DFT results

[DFT-r2SCAN] InBi2S4I (space group C2/m, monoclinic), +1.5% equibiaxial strain in (001): longest center-to-vertex distance in the I coordination polyhedron = 4.288 Å, strain component in the direction normal to (001) = -0.946 %